Simulation summary

## SSe₇Zn₈ (Cm, monoclinic), neutral V_Se (site 5 of 5), 32-atom cell
vdW-DF2 results
remark: doubtful: the k-points may have missed a band edge, or a crossing of bands
calculated maximum bandgap in the neighbourhood of the Fermi energy: 1.640 eV
calculated E_LUMO − E_HOMO: 1.640 eV

## Cd₄SeTe₆Zn₃ (R3m, rhombohedral), neutral Te_Cd (site 1 of 4), 42-atom cell
r2SCAN+D4 results
calculated maximum bandgap in the neighbourhood of the Fermi energy: 0.677 eV
calculated E_LUMO − E_HOMO: 0.677 eV

## As₄CdSn₂Zn (I4̄, tetragonal)
HSE06 results
calculated maximum bandgap in the neighbourhood of the Fermi energy: 0.588 eV
calculated E_LUMO − E_HOMO: 0.588 eV

## AlGa₂P₃ (Cm, monoclinic)
r2SCAN results
calculated maximum bandgap in the neighbourhood of the Fermi energy: 1.897 eV
calculated E_LUMO − E_HOMO: 1.897 eV